First-principles data

Q: What does r²SCAN+rVV10 give for BaYAuSe3 in Cmcm?
A: The barium 5p occupation number per atom is 6.0, the VBM-referenced center of mass of the occupied Ba 5p partial DOS is -13.11 eV, the yttrium 4d occupation number per atom is 1.9, the gold 5d occupation number per atom is 9.6, the VBM-referenced center of mass of the occupied Au 5d partial DOS is -3.92 eV and the selenium 4p occupation number per atom is 4.9.

Q: What does r2SCAN give for recoil-free γ-ray resonance absorption by tin-119 in Sn₆Ru₄Ce in No. 121?
A: The average isomer shift relative to CaSnO<sub>3</sub> or SnO<sub>2</sub> is 1.88 mm/s.

Q: What does r2SCAN give for VNi6Zn in P4/mmm?
A: The E<sub>form</sub> is -0.20 eV atom⁻¹.

Q: What does r²SCAN+U give for LiO<sub>6</sub>Pu<sub>2</sub>Rb<sub>3</sub> in C2/m, monoclinic?
A: The opposite-spin valence band edge below the VBM is 1.54 eV and the CBM offset between the two spin channels is 1.18 eV.

Q: What does r2SCAN give for Ge<sub>4</sub>Ir<sub>3</sub>Y<sub>2</sub>Zn in P-4m2, tetragonal?
A: The E<sub>form</sub> is -0.71 eV atom⁻¹.

Task: estimate the r2SCAN result for RbLuP2S6 in P-1.
Answer: electron band mass 1.60 m0

Task: estimate the r2SCAN result for Ba5Pd3 in C2/m.
Answer: mean atomic volume 36.8 Å3/atom

Q: What does r²SCAN + spin-orbit coupling give for GaI<sub>4</sub>NaRb<sub>2</sub> in P2/m, monoclinic?
A: The r2SCAN band gap with spin-orbit coupling is 3.27 eV.